| Crystal | Space group | Theory | Result |
|---|---|---|---|
| orthorhombic CdGeAsP | I2$_1$2$_1$2$_1$, orthorhombic | r²SCAN | density 5.07 g/cm³; energy above competing phases 5 meV/atom; cohesive energy 2.95 eV/atom |
| tetragonal BaCdSbH | P4/nmm, tetragonal | r2SCAN+rVV10 | volume 25.0 Å³/atom |